Relaxed structures from a DFT study of an ordered monolayer of the amine C8H19N (R-NH2 → RNH2*, R = octyl) on bare Nb(110)

They can include metastable forms, forms that only their symmetry keeps from distorting, and reference structures, such as a clean host or a free molecule. Many lattices were held, and may come from another functional. Learned potentials proposed many of the starting structures, and made any amorphous part.

A slab (16 C, 38 H, 2 N and 20 Nb atoms), relaxed in rev-vdW-DF2 with the first 10 atoms held:
76
Lattice="-6.6563 2.6895 0 -0.9509 -5.3791 0 0 0 36" pbc="T T F"
Nb -2.853 -4.034 1
Nb -6.656 -1.345 1
Nb -3.804 -1.345 1
Nb -0.951 -1.345 1
Nb -4.755 1.345 1
Nb -4.755 -2.69 3.329
Nb -1.902 -2.69 3.329
Nb -5.705 0 3.329
Nb -2.853 0 3.329
Nb 0 0 3.329
Nb -2.84 -4.047 5.652
Nb -6.654 -1.344 5.657
Nb -3.808 -1.342 5.655
Nb -0.968 -1.33 5.66
Nb -4.756 1.346 5.654
Nb -4.723 -2.711 7.824
Nb -1.903 -2.694 7.844
Nb -5.727 0.022 7.839
Nb -0.958 -5.352 8.078
Nb -2.872 0 8.085
H -6.252 -2.357 10.288
H -3.356 -1.283 10.418
N -2.936 -0.34 10.435
N -7.276 -2.399 10.465
H -0.65 -3.023 10.645
H -1.956 -0.448 10.718
H -4.367 -3.774 11.042
H -6.493 2.117 11
H -4.741 0.439 11.114
C -1.036 -3.891 11.222
H -2.136 -3.802 11.172
C -3.665 0.566 11.341
C -7.214 -1.157 12.67
H -6.107 -1.143 12.695
C -3.375 0.363 12.827
H -0.764 -1.707 12.948
H -2.279 0.346 12.986
H -0.862 -4.775 13.193
H -4.617 -2.924 13.248
H -3.749 -0.624 13.163
H -2.218 -2.632 13.337
C -1.114 -2.644 13.43
H -5.089 1.461 13.567
C -3.987 1.481 13.67
C -0.73 -2.631 14.909
H -6.284 0.056 15.008
C -3.611 1.439 15.15
H -3.459 -3.949 15.248
H -0.96 -0.503 15.221
H -1.072 -3.575 15.378
H -4.785 -1.816 15.461
H -2.412 -1.446 15.572
H -3.961 0.491 15.601
C -1.31 -1.449 15.681
H -6.234 -2.751 15.832
C -5.131 -2.758 15.932
C -0.946 -1.457 17.165
H -6.501 1.222 17.276
C -4.758 -2.742 17.413
H -2.115 -4.711 17.485
H -3.655 -2.748 17.518
H -1.301 -2.4 17.625
H -4.98 -0.611 17.668
H -2.619 -0.266 17.833
H -5.11 -3.675 17.897
C -1.52 -0.275 17.944
H -6.432 -1.536 18.042
C -5.333 -1.539 18.158
C -1.147 -0.302 19.425
C -4.969 -1.511 19.64
H -0.053 -0.27 19.56
H -3.876 -1.466 19.779
H -1.509 -1.226 19.907
H -1.578 0.551 19.971
H -5.33 -2.417 20.155
H -5.408 -0.64 20.152

A slab (16 C, 38 H, 2 N and 20 Nb atoms), relaxed in rev-vdW-DF2 with the first 10 atoms held:
76
Lattice="2.8527 8.0686 0 -3.8036 2.6895 0 0 0 36" pbc="T T F"
Nb -1.902 1.345 1
Nb -2.853 4.034 1
Nb 0 4.034 1
Nb -0.951 6.724 1
Nb 1.902 6.724 1
Nb 0 0 3.329
Nb -0.951 2.69 3.329
Nb -1.902 5.379 3.329
Nb 0.951 5.379 3.329
Nb 0 8.069 3.329
Nb -2.852 4.04 5.638
Nb 0.001 4.016 5.626
Nb -0.938 6.727 5.636
Nb 1.895 6.724 5.634
Nb 0.935 9.421 5.662
Nb 0.989 5.328 7.793
Nb -1.908 5.374 7.822
Nb 2.819 8.076 7.808
Nb -0.944 2.708 8.045
Nb -0.035 8.09 8.053
H -2.24 2.36 10.335
H 0.301 6.606 10.26
N -1.295 2.779 10.393
N 0.234 7.631 10.407
H -1.665 4.834 10.556
H 1.192 7.936 10.637
H -0.659 2.069 10.777
C -1.315 4.008 11.211
H -1.696 7.528 11.18
H -0.27 4.246 11.479
C -0.708 7.906 11.511
H -0.815 9.002 11.62
H -3.233 3.635 12.108
C -2.214 3.924 12.442
H -0.095 6.183 12.643
C -0.291 7.255 12.831
H -2.313 4.938 12.875
H -1.661 1.935 13.121
H 0.676 7.682 13.168
C -1.762 2.957 13.534
H 1.487 4.368 13.567
H -0.752 3.246 13.888
C -1.327 7.379 13.95
H -1.45 8.439 14.244
H -0.882 10.694 14.351
C -2.734 2.938 14.714
H -0.796 5.489 14.853
H -2.866 3.97 15.093
C -0.967 6.535 15.175
H 0.694 9.069 15.493
H 0.003 6.879 15.587
C -2.307 2.032 15.866
H 0.813 3.518 15.862
H -1.319 2.36 16.243
C -2.023 6.552 16.279
H 1.607 4.903 16.616
H 2.356 7.07 16.63
C -0.462 10.092 17.014
H -1.447 4.649 17.135
H -3.47 3.059 17.373
C -1.651 5.681 17.48
H 0.119 8.174 17.823
H -0.699 6.045 17.915
H 0.145 2.553 18.145
C -0.054 9.203 18.188
H -1.932 1.478 18.585
C -2.721 5.648 18.571
H 0.847 3.99 18.886
H 1.736 6.15 18.94
C -1.089 9.188 19.312
H -2.071 3.782 19.502
H 2.567 7.508 19.73
C -2.306 4.821 19.788
H -0.787 8.523 20.136
H -1.405 5.245 20.262
H 0.703 2.101 20.55

A slab (16 C, 38 H, 2 N and 20 Nb atoms), relaxed in rev-vdW-DF2 with the first 10 atoms held:
76
Lattice="-6.6563 2.6895 0 -0.9509 -5.3791 0 0 0 36" pbc="T T F"
Nb -2.853 -4.034 1
Nb -6.656 -1.345 1
Nb -3.804 -1.345 1
Nb -0.951 -1.345 1
Nb -4.755 1.345 1
Nb -4.755 -2.69 3.329
Nb -1.902 -2.69 3.329
Nb -5.705 0 3.329
Nb -2.853 0 3.329
Nb 0 0 3.329
Nb -4.769 1.359 5.649
Nb -2.851 -4.033 5.654
Nb -6.642 -1.358 5.663
Nb -3.803 -1.346 5.654
Nb -0.954 -1.342 5.655
Nb -1.882 -2.698 7.841
Nb -5.71 0.016 7.843
Nb -2.889 0.025 7.823
Nb -4.73 -2.699 8.084
Nb -6.653 2.668 8.078
H -1.389 -0.113 10.271
N -4.714 -2.312 10.425
H -4.246 -1.391 10.409
N -0.37 -0.173 10.473
H -5.706 -2.141 10.626
H -0.512 -2.228 10.709
H -1.091 -4.69 10.987
H -3.448 1.128 11.144
H -3.019 -3.158 11.298
H -5.673 1.147 11.34
C -6.763 1.315 11.293
C -4.116 -3.217 11.423
H -1.816 -1.204 12.599
C -0.718 -1.319 12.689
C -4.534 -2.923 12.864
H -5.632 -2.776 12.896
H -0.809 -3.453 13.06
H -4.091 -1.967 13.206
H -0.359 -0.411 13.215
H -3.6 0.371 13.399
C -7.052 0.144 13.545
H -5.956 -0.006 13.582
C -4.165 -4.057 13.819
H -3.066 -4.174 13.861
H -2.04 -2.258 14.922
C -0.947 -2.431 14.967
C -3.769 1.5 15.23
H -4.86 1.681 15.171
H -1.094 -4.552 15.377
H -0.521 -1.528 15.447
H -4.288 -2.969 15.691
H -3.935 -0.61 15.65
C -0.665 -3.646 15.851
H -6.23 -1.131 15.903
C -3.51 0.294 16.131
H -2.421 0.111 16.202
H -2.317 -3.288 17.203
C -1.232 -3.5 17.264
C -4.097 0.443 17.533
H -5.182 0.653 17.455
H -0.781 -2.612 17.75
H -0.511 -0.231 17.666
H -4.348 -1.663 17.927
H -3.655 1.331 18.025
C -1.008 -4.725 18.152
H -6.582 -2.249 18.216
C -3.884 -0.785 18.416
H -2.803 -1.011 18.476
H -2.67 -4.365 19.519
C -1.585 -4.558 19.556
C -4.456 -0.614 19.822
H -5.533 -0.381 19.783
H -1.118 -3.708 20.081
H -0.475 -0.078 20.173
H -4.33 -1.524 20.429
H -3.96 0.214 20.354

A slab (8 C, 19 H, 1 N and 12 Nb atoms), relaxed in rev-vdW-DF2 with the first 6 atoms held:
40
Lattice="0.9509 5.3791 0 -3.8036 2.6895 0 0 0 36" pbc="T T F"
Nb -1.902 1.345 1
Nb -2.853 4.034 1
Nb 0 4.034 1
Nb 0 0 3.329
Nb -0.951 2.689 3.329
Nb -1.902 5.379 3.329
Nb -1.895 1.356 5.67
Nb -2.85 4.034 5.683
Nb -0.011 4.02 5.672
Nb 0.927 5.371 7.849
Nb -1.89 5.402 7.861
Nb -0.938 2.682 8.11
N -1.044 2.77 10.481
H -1.978 3.195 10.59
H -1.126 1.784 10.762
H 0.086 4.487 10.792
H -2.865 5.673 11.12
C -0.031 3.497 11.273
C -0.339 3.668 12.758
H -0.1 0.087 12.878
H -1.327 4.159 12.874
H -0.424 2.682 13.257
C 0.739 4.515 13.439
H -2.085 6.69 13.351
H -3.086 3.936 14.948
C 0.461 4.833 14.907
H -0.514 5.353 14.991
H -2.227 2.479 15.458
C -3.2 3.005 15.539
H 0.351 3.89 15.478
C -3.455 3.371 17.002
H -2.244 5.161 16.975
H -0.625 1.205 17.087
H -1.385 3.718 17.514
C -2.352 4.25 17.595
H -2.602 7.826 17.605
C -2.604 4.644 19.049
H 0.26 2.524 19.149
H -1.79 5.27 19.446
H -2.687 3.754 19.693

A slab (8 C, 19 H, 1 N and 12 Nb atoms), relaxed in rev-vdW-DF2 with the first 6 atoms held:
40
Lattice="0.9509 5.3791 0 -3.8036 2.6895 0 0 0 36" pbc="T T F"
Nb -1.902 1.345 1
Nb -2.853 4.034 1
Nb 0 4.034 1
Nb 0 0 3.329
Nb -0.951 2.689 3.329
Nb -1.902 5.379 3.329
Nb -1.898 1.354 5.673
Nb -2.851 4.036 5.682
Nb -0.011 4.018 5.669
Nb 0.925 5.359 7.846
Nb -1.908 5.401 7.867
Nb -0.94 2.687 8.105
N -1.131 2.708 10.467
H -2.065 2.279 10.558
H -1.671 4.709 10.711
H -0.448 2.008 10.789
H 0.001 4.338 11.118
C -1.033 3.965 11.234
C -1.434 3.876 12.704
H -2.464 3.47 12.785
H -2.003 5.959 12.802
H -0.779 3.161 13.24
H -0.336 5.645 13.299
C -1.37 5.251 13.375
C -1.808 5.253 14.838
H -2.838 4.849 14.916
H -2.405 7.332 14.897
H -1.681 1.669 15.38
H -1.168 4.558 15.417
C -1.757 6.642 15.474
C -2.174 6.669 16.944
H 0.112 0.687 16.989
H 0.596 3.591 17.044
H -2.013 3.072 17.446
H -1.533 5.974 17.522
C -3.044 2.686 17.563
C -3.437 2.717 19.039
H 0.285 5.046 19.183
H -3.378 3.736 19.453
H -2.775 2.072 19.639

A slab (8 C, 19 H, 1 N and 12 Nb atoms), relaxed in rev-vdW-DF2 with the first 6 atoms held:
40
Lattice="0.9509 5.3791 0 -3.8036 2.6895 0 0 0 36" pbc="T T F"
Nb -1.902 1.345 1
Nb -2.853 4.034 1
Nb 0 4.034 1
Nb 0 0 3.329
Nb -0.951 2.689 3.329
Nb -1.902 5.379 3.329
Nb -1.898 1.342 5.683
Nb -2.864 4.019 5.667
Nb 0.007 4.048 5.672
Nb -1.94 5.361 7.847
Nb -0.953 2.72 7.863
Nb -3.766 2.673 8.107
N 0.669 5.499 10.446
H -0.359 5.576 10.42
H 0.081 1.041 10.722
H -2.63 6.183 10.813
C -2.727 7.124 11.393
H -2.673 1.994 11.78
H -0.915 4.01 12.053
C 0.068 4.23 12.519
H -3.178 4.859 12.882
H -0.064 5.171 13.089
C 0.442 3.093 13.469
H -1.583 2.562 14.016
H -2.401 6.015 13.969
C -0.631 2.82 14.523
H -0.054 0.774 14.941
H -0.836 3.751 15.086
C -0.26 1.707 15.503
H -3.114 4.656 16.008
H -1.342 6.576 16.044
C -1.338 1.439 16.553
H 0.169 4.765 16.944
H -1.531 2.366 17.127
C -0.033 5.687 17.52
H -0.037 0.554 18.036
H -2.077 5.149 18.067
C -1.126 5.42 18.555
H -0.849 4.597 19.233
H -1.315 6.313 19.173

A slab (16 C, 38 H, 2 N and 28 Nb atoms), relaxed in rev-vdW-DF2 with the first 14 atoms held:
84
Lattice="-9.509 2.6895 0 -0.9509 -5.3791 0 0 0 36" pbc="T T F"
Nb -2.853 -4.034 1
Nb -9.509 -1.345 1
Nb -6.656 -1.345 1
Nb -3.804 -1.345 1
Nb -0.951 -1.345 1
Nb -7.607 1.345 1
Nb -4.754 1.345 1
Nb -7.607 -2.69 3.329
Nb -4.755 -2.69 3.329
Nb -1.902 -2.69 3.329
Nb -8.558 0 3.329
Nb -5.705 0 3.329
Nb -2.853 0 3.329
Nb 0 0 3.329
Nb -2.85 -4.032 5.68
Nb -6.659 -1.352 5.655
Nb -3.784 -1.351 5.663
Nb -0.943 -1.355 5.654
Nb -9.514 -1.345 5.67
Nb -4.773 1.343 5.66
Nb -7.616 1.35 5.67
Nb -4.76 -2.711 7.84
Nb -8.55 -0.029 7.845
Nb -5.707 -0.05 7.846
Nb -0.026 -0.021 7.836
Nb -2.869 -0.002 7.867
Nb -7.604 -2.679 8.071
Nb -1.882 -2.645 8.106
H -2.947 -3.526 10.363
N -7.563 -2.992 10.394
N -2.148 -2.873 10.449
H -7.424 1.751 10.428
H -6.731 -3.574 10.572
H -1.344 -3.45 10.735
H -5.923 -0.797 10.855
H -8.378 -1.154 10.986
H -3.138 -1.111 11.014
H -0.717 -0.596 11.076
C -7.69 -1.916 11.404
C -2.434 -1.834 11.469
C -6.363 -1.264 11.76
C -1.174 -1.12 11.94
H -5.642 -2.04 12.086
H -8.149 -2.317 12.327
H -2.941 -2.291 12.344
H -0.428 -1.869 12.278
H -7.283 0.531 12.541
H -4.804 0.988 12.518
H -2.212 0.602 12.747
H -10.235 -1.524 12.8
C -6.56 -0.241 12.877
C -1.469 -0.147 13.084
C -5.281 0.443 13.358
C -1.179 -4.81 13.614
H -7.04 -0.738 13.742
H -4.548 -0.325 13.669
H -1.953 -0.698 13.916
H -8.974 2.505 13.895
H -7.262 -3.239 14.213
H -4.804 -2.669 14.224
H -2.223 -3.155 14.538
H -9.291 0.132 14.485
C -5.55 1.397 14.522
C -1.449 -3.898 14.811
C -5.27 -3.247 15.047
C -9.711 -0.478 15.309
H -4.509 -3.982 15.371
H -6.01 0.827 15.352
H -1.88 -4.495 15.639
H -8.928 -1.219 15.566
H -6.366 -1.584 15.883
H -3.897 -0.963 15.93
C -5.594 -2.306 16.209
H -8.297 1.784 16.203
H -1.245 -1.534 16.261
C -0.461 -2.271 16.519
C -4.371 -1.554 16.732
H -6.052 -2.89 17.029
C -8.717 1.15 17.001
H -3.612 -2.252 17.12
H -0.876 -2.882 17.342
H -7.933 0.435 17.302
H -4.636 -0.861 17.546
H -8.931 1.796 17.867

A slab (16 C, 38 H, 2 N and 28 Nb atoms), relaxed in rev-vdW-DF2 with the first 14 atoms held:
84
Lattice="4.7545 10.7582 0 -3.8036 2.6895 0 0 0 36" pbc="T T F"
Nb -1.902 1.345 1
Nb -2.853 4.034 1
Nb 0 4.034 1
Nb -0.951 6.724 1
Nb 1.902 6.724 1
Nb 0.951 9.413 1
Nb 3.804 9.413 1
Nb 0 0 3.329
Nb -0.951 2.689 3.329
Nb -1.902 5.379 3.329
Nb 0.951 5.379 3.329
Nb 0 8.069 3.329
Nb 2.853 8.069 3.329
Nb 1.902 10.758 3.329
Nb -2.845 4.03 5.648
Nb 1.905 6.729 5.614
Nb -1.907 1.348 5.657
Nb 0.016 4.015 5.673
Nb -0.947 6.7 5.674
Nb 0.941 9.434 5.67
Nb 3.785 9.426 5.676
Nb -0.015 0.038 7.841
Nb 1.013 5.36 7.825
Nb 0 8.087 7.809
Nb -0.911 2.656 7.863
Nb 2.814 8.09 7.867
Nb -1.886 5.327 8.092
Nb 1.847 10.789 8.092
H -0.514 6.054 10.286
N -1.371 5.489 10.411
N 1.844 10.894 10.445
H 2.764 11.359 10.493
H -0.709 3.516 10.705
H 1.151 11.601 10.722
H -2.062 6.133 10.821
H 2.2 8.848 10.771
H -0.273 9.215 10.919
H -3.134 3.597 11.221
C -1.126 4.341 11.32
C 1.789 9.708 11.336
C 0.377 9.386 11.802
C -2.402 3.885 12.005
H -0.368 4.609 12.084
H 0.706 7.277 12.141
H 2.429 9.871 12.224
H -0.038 10.258 12.346
H -1.688 1.883 12.43
H -2.846 4.736 12.559
H 2.081 4.933 12.616
C 0.377 8.163 12.719
H 4.406 9.975 12.867
C -2.161 2.725 12.972
C -0.967 7.875 13.389
H 1.139 8.305 13.512
C 1.31 13.004 13.649
H -1.432 3.035 13.746
H -0.464 5.841 13.927
H 2.465 6.104 13.881
H -0.132 0.414 14.147
H 1.996 11.016 14.156
H 0.86 3.426 14.345
C -0.872 6.747 14.416
H 3.286 8.458 14.555
C 1.518 11.877 14.66
C 1.615 3.704 15.107
H -0.128 7.03 15.187
C 0.225 11.416 15.333
H 2.233 12.209 15.438
H -1.587 4.378 15.599
H 1.211 4.596 15.621
H 0.859 9.383 15.694
H 3.586 9.57 15.896
H -0.276 1.804 16.004
C -2.037 5.248 16.111
H 2.173 6.796 16.187
C 0.421 10.222 16.268
C 0.45 2.141 16.764
H -1.312 5.55 16.89
C 2.93 7.075 16.939
H 1.169 10.484 17.04
H -0.009 2.98 17.312
H -3.208 4.003 17.476
H 2.499 7.877 17.56
H -0.708 8.89 17.587

A slab (16 C, 38 H, 2 N and 28 Nb atoms), relaxed in rev-vdW-DF2 with the first 14 atoms held:
84
Lattice="0 8.0686 0 -6.6563 2.6895 0 0 0 36" pbc="T T F"
Nb -1.902 1.345 1
Nb -5.705 4.034 1
Nb -2.853 4.034 1
Nb 0 4.034 1
Nb -3.804 6.724 1
Nb -0.951 6.724 1
Nb -4.755 9.413 1
Nb 0 0 3.329
Nb -3.804 2.689 3.329
Nb -0.951 2.689 3.329
Nb -4.755 5.379 3.329
Nb -1.902 5.379 3.329
Nb -5.705 8.069 3.329
Nb -2.853 8.069 3.329
Nb -1.923 1.372 5.644
Nb -5.716 4.043 5.66
Nb -2.846 4.03 5.659
Nb -6.642 6.716 5.669
Nb -3.784 6.698 5.653
Nb -0.96 6.728 5.665
Nb -4.75 9.411 5.659
Nb -0.081 0.047 7.813
Nb -5.649 8.046 7.83
Nb -0.99 2.707 7.903
Nb -4.702 5.362 7.878
Nb -2.864 8.085 7.878
Nb -3.821 2.714 8.052
Nb -1.86 5.328 8.079
N -4.413 2.89 10.353
H -4.795 3.844 10.418
N -1.472 5.576 10.443
H -1.664 6.591 10.371
H -6.015 8.152 10.438
H -5.202 2.258 10.541
H -2.362 2.822 10.776
H -0.211 3.216 11.045
H -2.253 5.168 10.971
H -3.404 8.603 11.083
C -0.191 5.362 11.171
C -3.308 2.67 11.323
C -0.112 3.994 11.83
H -0.051 6.152 11.936
H -4.617 6.495 11.885
C -3.324 9.338 11.912
H -1.191 1.03 12.03
H -3.361 3.414 12.14
H -0.967 3.873 12.523
H -4.222 9.21 12.547
C -5.464 6.472 12.6
C -2.057 1.013 12.723
H -5.564 4.309 12.701
H -2.206 6.926 12.805
H -5.305 7.317 13.296
H -1.9 1.85 13.431
C -5.444 5.164 13.396
C -2.061 7.772 13.504
H -3.29 5.02 13.585
H -6.565 10.295 13.631
H -6.329 5.13 14.059
C -4.183 4.967 14.238
H -2.933 7.75 14.184
H -4.304 2.806 14.317
C -0.781 7.558 14.312
H -0.902 5.401 14.376
H -4.08 5.812 14.946
H -0.653 0.331 15.019
C -4.161 3.651 15.018
H -2.012 3.485 15.118
C -0.754 6.24 15.082
H -5.261 8.74 15.172
H -5.027 3.621 15.707
C -2.872 3.434 15.811
H -1.615 6.208 15.776
H -2.95 1.253 15.896
C -6.12 8.704 15.869
H -6.227 6.524 15.966
H -2.736 4.272 16.519
C -2.827 2.112 16.576
C -6.095 7.386 16.642
H -5.97 9.545 16.57
H -1.867 1.988 17.103
H -5.141 7.25 17.176
H -3.631 2.056 17.328
H -0.248 4.657 17.388
